Simulation summary

Crystal & Case & Method & Remark & ¹⁷O QCC (C_Q) [MHz] & Quadrupolar asymmetry parameter η$_Q$ \\
\hline
amorphous form of InGaZnO$_4$ & O atom (of a hydroxyl; neighbours Zn at 1.91 Å (which has 4 O), Ga at 2.13 Å (5 O), In at 2.31 Å (6 O); H at 0.979 Å; 0.98 Å from the defect) at interstitial H (charge +1; as a hydroxyl; nearest metals Zn at 2.2 Å, In at 2.5 Å, In at 2.6 Å, Ga at 2.6 Å and In at 2.7 Å) & DFT-r2SCAN & such values missed their lab check; a learned potential made the glass & -5.77 & 0.68 \\